Within DFT (PBEsol), MgO2Zn (11-20) [P3m1] (thickness t = 8.2 Å) is found to have an ionization energy of 5.76 eV.
The (11-20) surface of PbCdSeTe [R3m] (8.5 Å film) was studied in DFT-LDA, where its ionization energy equals 5.05 eV.
Within DFT (PBEsol), cubic stannic oxide (001) [Pa-3] (thickness t = 10.2 Å) is found to have an ionization energy of 7.41 eV. In the lab, SnO2 (P42/mnm) shows an ionisation energy of 8.6 eV.
A sheet of AlBN2 was studied in TPSS, where its ionization energy equals 5.34 eV.
Within RPBE, La2P2TeZn (11-20) [P-6m2] (thickness t = 4.6 Å) is found to have an ionization energy of 4.58 eV.
Within DFT (PBEsol), the (110) facet of hawleyite (cadmium sulphide) (thickness t = 12.5 Å) is found to have an ionization energy of 5.99 eV. In the lab, CdS (phase not stated) shows an ionisation energy of 6.7 eV (single crystal, (110) face, 1x1 surface).
The (0001) surface of Zn2Ti3O8 [R-3m] (4.7 Å film) was studied in DFT-LDA, where its ionization energy equals 6.83 eV.
Within DFT (PBE), the (110) surface of CsTlClBr [P4mm] (3.4 Å film) is found to have an ionization energy of 5.21 eV.